Computed values

Calculations on Ba5PdAu in #15 with r²SCAN yield a shortest Ba–Pd bond length of 3.02 Å and a shortest Ba–Au bond length of 3.16 Å.
Calculations on Rb2AgCaCl5 in #36 with r2SCAN+rVV10 yield a shortest Ag–Cl bond length of 2.48 Å, a shortest Ca–Cl bond length of 2.73 Å and a shortest Rb–Cl bond length of 3.15 Å.
With r2SCAN+rVV10, we obtain for C18H24CuN2O16S2 in #2 a shortest Cu–O bond length of 1.97 Å.
Calculations on Zr2TcRu in #225 with r²SCAN yield a shortest Zr–Ru bond length of 2.83 Å and a shortest Zr–Tc bond length of 2.83 Å.
Calculations on Ag2Au in Cmcm with r²SCAN yield a minimum Ag–Ag interatomic distance of 2.89 Å and a shortest Ag–Au bond length of 2.89 Å.
With r2SCAN+U, we obtain for Cs2FeO4 in Pnma a shortest Fe–O bond length of 1.64 Å and a shortest Cs–O bond length of 3.02 Å.
Calculations on RbAgZrTe2S in #11 with r2SCAN+rVV10 yield a shortest Zr–S bond length of 2.60 Å, a shortest Ag–Te bond length of 2.75 Å and a shortest Rb–S bond length of 3.42 Å.
With r²SCAN, we obtain for Ba3Au4In4 in #71 a shortest Au–In bond length of 2.89 Å and a shortest Ba–Au bond length of 3.35 Å.